## Al(C2H5)3(ads) on (Al,Ni)-terminated NiAl(110) with C2H5(ads) already present at 5.3 nm⁻², periodic surface cell of 0.94 square nanometres
rev-vdW-DF2 results
remark: a rough estimate, and no saddle
penetration energy of the molecule through the preadsorbed layer vs. gas phase: 0.94 eV

## Al(CH3)3(ads) on CH3-precovered Mo(110) with a CH3 areal density of 7.1 × 10^14 cm⁻², periodic surface cell of 1.12 square nanometres
optB88-vdW//rev-vdW-DF2 results
remark: a rough estimate, and no saddle; the path's top lies elsewhere
penetration energy of the molecule through the preadsorbed layer vs. gas phase: 0.50 eV

## Al(CH3)2Cl on Al-terminated theta-phase CuAl2(001) with a preadsorbed CH3 density of 6.8 × 10¹⁴ cm⁻², periodic surface cell of 1.46 square nanometres
r2SCAN+rVV10//rev-vdW-DF2 results
remark: a rough estimate, and no saddle
penetration energy of the molecule through the preadsorbed layer vs. gas phase: 0.18 eV